Computed values

| Formula | Symmetry | Case | Theory | Remark | Result |
|---|---|---|---|---|---|
| 4H-SiC | P63mc | Au on C's site, 4H polytype, hexagonal (h) C site, charge +1, no free-carrier scattering, 1e20 defects/cm³ | PBEsol (partly with r²SCAN force constants) + T-matrix and Boltzmann transport | the same calculation in r2SCAN missed its lab check on dopants that give free carriers; the defect's scattering is probably a little low; from a small supercell, whose images affect the defect strongly | mean phonon-defect scattering rate (2 THz) 27 ns⁻¹; mean phonon-defect scattering rate (3 THz) 370 ns⁻¹; mean phonon-defect scattering rate (4 THz) 68 ns⁻¹; mean phonon-defect scattering rate (6 THz) 220 ns⁻¹; mean phonon-defect scattering rate (8 THz) 180 ns⁻¹; mean phonon-defect scattering rate (12 THz) 160 ns⁻¹ |
| gaseous ZrH2Cl⁻ | - | triplet, anion of: chlorodihydridozirconium | PBE0-D3(BJ)//ωB97X-D3(BJ) | the singlet is spin-contaminated, so the true gap may differ much; a ground state's spin is unsure | electronic energy of the singlet relative to the triplet 0.14 eV |
| single adatom of Cu at a step of type A (square microfacet) on Pt(111) | - | - | transition-state theory on RPBE with PBEsol's prefactor | the same calculation in r2SCAN+rVV10 missed its lab check on barriers; the prefactor is assumed, and may be tenfold off | rate per path of descending the step by exchange (25 °C) 1200 s⁻¹; rate per path of descending the step by exchange (100 °C) 92000 s⁻¹; rate per path of descending the step by exchange (250 °C) 1.2e+07 s⁻¹; rate per path of descending the step by exchange (400 °C) 1.9e+08 s⁻¹ |
| Zn and Ge co-doped wurtzite AlN (8.33% and 8.33% of cation sites, respectively) | - | fully relaxed, single Al40Zn4Ge4N48 SQS, single domain | HSE06 hybrid DFT | not checked against measurements | piezoelectric constant e33 1.39 C/m²; piezoelectric constant e31 -0.56 C/m²; piezoelectric constant e15 -0.33 C/m²; piezoelectric constant e31,f of a clamped film -0.96 C/m² |
| a-InGaZnO4 | - | In atom (bonded to 5 O; 3.42 Å from the defect) at an O vacancy holding two H (charge +2; as one H on metal and a hydroxyl; the missing O was bonded to 2 In and 1 Ga; nearest metals Ga at 1.8 Å, In at 2.1 Å, In at 3.0 Å, Ga at 3.7 Å and Ga at 3.7 Å) | r2SCAN meta-GGA | such values missed their lab check, which had only other elements; a learned potential made the glass | quadrupole coupling C_Q of ¹¹⁵In 124 MHz; field-gradient asymmetry η 0.39 |
| Ca and Si co-doped wurtzite AlN (4.17% and 4.17% of cation sites, respectively) | - | fully relaxed, single Al44Ca2Si2N48 SQS, single domain | r2SCAN meta-GGA | not checked against measurements | piezoelectric constant e33 1.44 C/m²; piezoelectric constant e31 -0.56 C/m²; piezoelectric constant e15 -0.33 C/m²; piezoelectric constant e31,f of a clamped film -0.99 C/m² |
| Cu | Fm-3m | pair of substitutional Ag and F atoms on the Cu sublattice, 108-site supercell, 2.80 Å apart, on lattice sites 2.53 Å apart, sharing no host neighbours | r2SCAN meta-GGA | - | change in the relaxation volume on pairing -0.4 Å³; largest displacement of a host atom 0.12 Å; Bader charge of Ag -0.10 e; shortest Ag-Cu distance 2.58 Å; displacement of Ag off the lattice site 0.11 Å; Bader charge of F -0.75 e |
| AlN | P6_3mc | periodically ordered alloy containing 1 Zn_Al per 8 Al lattice sites, wurtzite-type, uncharged Al7ZnN8 cell in space group P3m1, [0001] tensile loading with all other stresses relaxed to zero | r2SCAN meta-GGA | - | transverse strain (along [2-1-10], at 15% tensile strain) -1.5 %; transverse strain (along [2-1-10], at 15.6% tensile strain) -1.5 %; transverse strain (along [2-1-10], at 15.9% tensile strain) -1.5 % |
| the (334)[1-10] symmetric tilt grain boundary in C11b WSi2 | - | - | r2SCAN meta-GGA | not checked against measurements | work of separation 3.17 J/m² |
| an O vacancy near the interface of amorphous SiO2 on amorphous InGaZnO4 | - | 0.1 Å into the amorphous SiO2 from interface 2, at a site bonded to 2 In + 1 Si | HISS | one site in one model; a nearby site is lower; a lower state of another sort isn't counted; the same calculation in HSE06 missed its lab check | effective correlation energy U (charge +1) -1.19 eV |
| Rh | Fm-3m | isolated 0.88 nm thick (111) slab, thickness of 4 atomic planes | PBEsol + non-self-consistent spin-orbit coupling on rescaled r²SCAN geometries | - | density of states at the Fermi level 1.63 states/(eV atom) |
| amorphous 5:1:6 indium-gallium-zinc oxide | - | O atom (bonded to 3 In and 1 Zn; 2.66 Å from the defect) at an O vacancy (charge +2; the missing O was bonded to 1 In and 3 Zn; nearest metals Zn at 2.0 Å, In at 2.3 Å, Zn at 2.4 Å, Zn at 2.5 Å and In at 3.6 Å) | r2SCAN meta-GGA | not checked against measurements; a learned potential made the glass; without the cell's charged background, about 0.2 eV higher per unit of positive charge; with the core hole its sign may differ | initial-state O 1s binding-energy shift (relative to its element's mean in the defect-free film) 0.31 eV; initial-state O 1s binding-energy shift (relative to the same atom without the defect) 0.31 eV |
| SiCl3OCH(CH3)2 adsorbed on Si-terminated C54-TiSi2(111) | - | - | rev-vdW-DF2 | - | zero-point energy change on adsorption 0.01 eV; net Bader charge on the adsorbate -0.08 e; work function change on adsorption (one adsorbate per 1.36 nm²) 0.13 eV; highest harmonic wavenumber of the adsorbate 3018 cm-1 |
| α-cristobalite SiO2(101) with 4.9 single silanols per nm² | - | reaction O-Hf(MeCp)2(OMe)* + H2O → O-Hf(MeCp)(OH)(OMe)* + MeCpH (co-reactant's ligand exchange; following O-H* + Hf(MeCp)2Me(OMe) → O-Hf(MeCp)2(OMe)* + CH4; the grafted Hf is bonded to one O of the surface), 1.63 nm² cell | transition-state theory on rev-vdW-DF2//r²SCAN+rVV10 | r2SCAN+rVV10 missed its lab check on barriers; a higher saddle may lie on the way | log10 of the rate of crossing the barrier in s⁻¹ (from the gas at 1 Torr, per free site, 100 °C) -2.7; log10 of the rate of crossing the barrier in s⁻¹ (from the gas at 1 Torr, per free site, 200 °C) -1.7; log10 of the rate of crossing the barrier in s⁻¹ (from the gas at 1 Torr, per free site, 300 °C) -1.0; log10 of the rate of crossing the barrier in s⁻¹ (from the gas at 1 Torr, per free site, 400 °C) -0.5; log10 of the rate constant of crossing the barrier in s⁻¹ (from the adsorbed state, 100 °C) -0.2; log10 of the rate constant of crossing the barrier in s⁻¹ (from the adsorbed state, 200 °C) 2.6 |
| polar orthorhombic (Pca21) HfO2 with In on 6.25% of the cation sites and compensating vacancies on 1.56% of the O sites | - | (001) film at 0% biaxial strain, one quasi-random Hf30In2O63 cell | r²SCAN+rVV10 | - | mean Born effective charge of In 3.61 e; mean Born effective charge of Hf 5.17 e; mean Born effective charge of O -2.58 e |
| MgO(100), initially unterminated, after 5.7 O/nm² were exchanged for 2 Br each | - | surface area of 1.41 nm² per cell | r²SCAN+rVV10 | a rebuilt layer, which a real surface needn't reach | mean Bader charge (added Br bonded to 2 Mg) -0.84 e; mean Br-Mg bond length (added Br bonded to 2 Mg) 2.575 Å |